Calculated properties

crystal, symmetry, case, method, remark, result
trigonal BCuTi, "P-3m1, No. 164", constrained to the TiAuB lattice, DFT (PBEsol), -, ρ × λ parallel to the c axis 25.91 10⁻¹⁶ Ω m²
hexagonal Au2LaPd3, "P6/mmm, No. 191", -, DFT (r2SCAN), -, ρ × λ parallel to the c axis 10.74 10⁻¹⁶ Ω m²
trigonal MoNbTa4, "P3m1, No. 156", -, DFT (r2SCAN), -, ρ × λ parallel to the c axis 7.533 10⁻¹⁶ Ω m²
LiIr, P-6m2, -, OFR2, -, ρ × λ parallel to the c axis 878.4 10⁻¹⁶ Ω m²
tetragonal CaGe2Pd2, "I4/mmm, No. 139", -, DFT (r2SCAN), -, ρ × λ parallel to the c axis 11.62 10⁻¹⁶ Ω m²
rhombohedral AsBaRh2, "R-3m, No. 166", constrained to the BaRh2Sb lattice, DFT (PBEsol), doubtful, ρ × λ parallel to the c axis 123.6 10⁻¹⁶ Ω m²
tetragonal LaNiY2, "P4mm, No. 99", -, DFT (PBEsol), doubtful, ρ × λ parallel to the c axis 17.48 10⁻¹⁶ Ω m²
tetragonal CaCu2Sr3, "P4/mmm, No. 123", -, DFT (r2SCAN), -, ρ × λ parallel to the c axis 17.73 10⁻¹⁶ Ω m²
hexagonal TeY2Zn2, "P-6m2, No. 187", -, optPBE-vdW, -, ρ × λ parallel to the c axis 40.81 10⁻¹⁶ Ω m²
trigonal AlPt, "P3m1, No. 156", -, DFT (PBEsol), -, ρ × λ parallel to the c axis 18.69 10⁻¹⁶ Ω m²
tetragonal B2MgNi2, "I4/mmm, No. 139", -, DFT (r2SCAN), -, ρ × λ parallel to the c axis 7.387 10⁻¹⁶ Ω m²
rhombohedral CGe2Sn, "R3m, No. 160", ε_biax = -2% in the (0001) plane, DFT (PBEsol), -, ρ × λ parallel to the c axis 130.8 10⁻¹⁶ Ω m²; E_strained − E_unstrained 10.36 meV atom⁻¹; mean biaxial stress (tension positive) -4.350 GPa
tetragonal CdCuZn2, "P4/mmm, No. 123", constrained to the AgCuZn2 lattice, DFT (PBEsol), -, ρ × λ parallel to the c axis 12.44 10⁻¹⁶ Ω m²
tetragonal CuInSn, "P42/mmc, No. 131", constrained to the AuInSn lattice, DFT (PBEsol), -, ρ × λ parallel to the c axis 11.15 10⁻¹⁶ Ω m²
AuPd, I41/amd, on the lattice of PtPd, DFT (r2SCAN), -, ρ × λ parallel to the c axis 15.31 10⁻¹⁶ Ω m²
tetragonal MoTi2, "P4/mmm, No. 123", -, DFT (r2SCAN), -, ρ × λ parallel to the c axis 13.74 10⁻¹⁶ Ω m²
tetragonal GaNi2Ti3, "P4/mmm, No. 123", -, DFT (r2SCAN), -, ρ × λ parallel to the c axis 14.79 10⁻¹⁶ Ω m²
PtAg5, P-6m2, -, DFT (r2SCAN), -, ρ × λ parallel to the c axis 16.61 10⁻¹⁶ Ω m²; total-energy difference E − E_P-62m -5.53 meV atom⁻¹
trigonal In3Ni2, "P-3m1, No. 164", -, DFT (r2SCAN), -, ρ × λ parallel to the c axis 19.43 10⁻¹⁶ Ω m²
tetragonal CGeSi2, "P-4m2, No. 115", -, DFT (r2SCAN), -, ρ × λ parallel to the c axis 93.31 10⁻¹⁶ Ω m²
BaPdGa, P4/nmm, -, DFT (r2SCAN), -, ρ × λ parallel to the c axis 30.14 10⁻¹⁶ Ω m²
tetragonal CuPtSn2Sr, "I-4m2, No. 119", constrained to the SrCuPtGe2 lattice, DFT (PBEsol), -, ρ × λ parallel to the c axis 10.89 10⁻¹⁶ Ω m²
Co2TaSi2, I4/mmm, -, DFT (r2SCAN), -, ρ × λ parallel to the c axis 7.854 10⁻¹⁶ Ω m²
LuRu3B2, P6/mmm, -, DFT (PBEsol), -, ρ × λ parallel to the c axis 8.600 10⁻¹⁶ Ω m²